{"compound": "hcp Ag", "system": "biaxial ε_∥ = +2%, (112̄0) plane", "method": "EAM (force field)", "E_strained − E_unstrained [meV atom⁻¹]": 6.465, "mean in-plane stress σ_∥ (positive = tensile) [GPa]": 3.069}
{"compound": "monoclinic CdIn₂GeSbAs₃", "space_group": "Cm", "system": "uniaxially strained by +1.5% along [010], zero transverse strain", "method": "DFT (PBEsol)", "E_strained − E_unstrained [meV atom⁻¹]": 1.771, "uniaxial stress (+ tensile, − compressive) [GPa]": 1.332}
{"compound": "rhombohedral ZrS₂", "space_group": "R3̄m", "system": "+3% (0001) biaxial strain, out-of-plane dimension fixed", "method": "rev-vdW-DF2", "E_strained − E_unstrained [meV atom⁻¹]": 18.45, "mean in-plane stress σ_∥ (positive = tensile) [GPa]": 4.163}
{"compound": "MgAl2O4 spinel", "space_group": "Fd-3m", "system": "+2% uniaxial strain along [110]", "method": "MACE-MPA-0 (machine-learned potential)", "E_strained − E_unstrained [meV atom⁻¹]": 3.025, "uniaxial stress (+ tensile, − compressive) [GPa]": 4.921}
{"compound": "2H delafossite AgAlO₂", "system": "uniaxial [11̄00] strain of +0.75%", "method": "PET-OMAD-S+D3(BJ) (machine-learned potential)", "E_strained − E_unstrained [meV atom⁻¹]": 0.507, "uniaxial stress (+ tensile, − compressive) [GPa]": 2.044}
{"compound": "L12 Pt3Ni", "space_group": "Pm-3m", "system": "+2.25% shear strain between [110] and [001]", "method": "HSE06 hybrid DFT", "remark": "doubtful: the cells may be in different spin or electronic states, so their differences needn't come from the stated change", "E_strained − E_unstrained [meV atom⁻¹]": -123.4}
{"compound": "cubic Rh₇Ga", "space_group": "Fm3̄m", "system": "uniaxially strained by +2.4% along [001], zero transverse strain", "method": "GFN1-xTB (tight binding)", "E_strained − E_unstrained [meV atom⁻¹]": 6.683, "uniaxial stress (+ tensile, − compressive) [GPa]": 5.411}
{"compound": "orthorhombic CrB", "system": "+1.5% [001]/[010] shear strain", "method": "CHGNet 0.3.0 (machine-learned potential)", "E_strained − E_unstrained [meV atom⁻¹]": 0.385, "shear component of the stress tensor [GPa]": 0.984}
{"compound": "tetragonal Ti₃Cu₄", "space_group": "I4/mmm", "system": "uniaxial [001] strain of -0.5%", "method": "MACE-MPA-0 (machine-learned potential)", "E_strained − E_unstrained [meV atom⁻¹]": 0.149, "uniaxial stress (+ tensile, − compressive) [GPa]": -0.691}
{"compound": "SC16 GaAs", "space_group": "Pa-3", "system": "+3% uniaxial strain along [001], other dimensions held", "method": "Tersoff (force field)", "E_strained − E_unstrained [meV atom⁻¹]": 7.680, "uniaxial stress (+ tensile, − compressive) [GPa]": 3.920}
{"compound": "tetragonal ordered CdS₀.₂Te₀.₈", "space_group": "I4̄", "system": "+2.25% [001]/[110] shear strain", "method": "PET-OMat-S (machine-learned potential)", "E_strained − E_unstrained [meV atom⁻¹]": 1.053, "shear component of the stress tensor [GPa]": 0.441}
{"compound": "chalcopyrite ZnSnAs2", "space_group": "I-42d", "system": "+1% biaxial strain in the (001) plane", "method": "DFT-LDA", "E_strained − E_unstrained [meV atom⁻¹]": 1.388, "mean in-plane stress σ_∥ (positive = tensile) [GPa]": 0.914}
{"compound": "orthorhombic ordered CaMgAu₂Al₀.₅Ga₀.₅", "space_group": "C222", "system": "-4.5% (010) biaxial strain, out-of-plane dimension fixed", "method": "r2SCAN meta-GGA", "E_strained − E_unstrained [meV atom⁻¹]": 43.28, "mean in-plane stress σ_∥ (positive = tensile) [GPa]": -8.190}
{"compound": "YInO3", "space_group": "Pnma", "system": "-0.8% biaxial strain in the (010) plane", "method": "r2SCAN meta-GGA", "E_strained − E_unstrained [meV atom⁻¹]": 1.327, "mean in-plane stress σ_∥ (positive = tensile) [GPa]": -2.067}
{"compound": "rhombohedral ordered CdS₀.₅Se₀.₅", "space_group": "R3m", "system": "biaxial ε_∥ = +3%, (0001) plane", "method": "PET-OMat-S (machine-learned potential)", "E_strained − E_unstrained [meV atom⁻¹]": 12.87, "mean in-plane stress σ_∥ (positive = tensile) [GPa]": 2.401}
{"compound": "BaTa2O6", "space_group": "P-31m", "system": "+0.8% biaxial strain in the (0001) plane", "method": "PET-OMat-S (machine-learned potential)", "E_strained − E_unstrained [meV atom⁻¹]": 1.704, "mean in-plane stress σ_∥ (positive = tensile) [GPa]": 2.108}
{"compound": "In2GaAlO6", "space_group": "P-6m2", "system": "+2.4% biaxial strain in the (0001) plane", "method": "PET-OMAD-S (machine-learned potential)", "E_strained − E_unstrained [meV atom⁻¹]": 11.79, "mean in-plane stress σ_∥ (positive = tensile) [GPa]": 6.668}
{"compound": "tetragonal TaP", "space_group": "I4₁md", "system": "+1.6% (001) biaxial strain, out-of-plane dimension fixed", "method": "r2SCAN+SOC", "E_strained − E_unstrained [meV atom⁻¹]": 12.98, "mean in-plane stress σ_∥ (positive = tensile) [GPa]": 7.976}
{"compound": "wurtzite MgTe", "system": "biaxial ε_∥ = -1.5%, (0001) plane", "method": "DFT (PBEsol)", "E_strained − E_unstrained [meV atom⁻¹]": 2.836, "mean in-plane stress σ_∥ (positive = tensile) [GPa]": -0.909}
{"compound": "tetragonal ordered Mg₀.₅Cd₀.₅Te", "space_group": "P4̄m2", "system": "biaxial ε_∥ = +1.5%, (001) plane", "method": "r2SCAN+D3(BJ)", "E_strained − E_unstrained [meV atom⁻¹]": 1.670, "mean in-plane stress σ_∥ (positive = tensile) [GPa]": 0.548}
{"compound": "tetragonal IrO₂", "space_group": "P4₂/mnm", "system": "biaxial ε_∥ = -2.4%, (110) plane", "method": "PET-OMAD-S (machine-learned potential)", "E_strained − E_unstrained [meV atom⁻¹]": 28.80, "mean in-plane stress σ_∥ (positive = tensile) [GPa]": -19.23}
{"compound": "rhombohedral Sb", "system": "biaxial ε_∥ = -1%, (112̄0) plane", "method": "r2SCAN+D3(BJ)-ATM", "E_strained − E_unstrained [meV atom⁻¹]": 1.539, "mean in-plane stress σ_∥ (positive = tensile) [GPa]": -0.803}
{"compound": "cubic AlN", "space_group": "Fm3̄m", "system": "biaxial ε_∥ = +1.2%, (001) plane", "method": "SCAN+rVV10", "E_strained − E_unstrained [meV atom⁻¹]": 3.475, "mean in-plane stress σ_∥ (positive = tensile) [GPa]": 5.937}
{"compound": "TiSi3C4", "space_group": "Pmm2", "system": "+1% biaxial strain in the (001) plane, other dimensions held", "method": "DFT (PBEsol)", "E_strained − E_unstrained [meV atom⁻¹]": 3.127, "mean in-plane stress σ_∥ (positive = tensile) [GPa]": 4.481}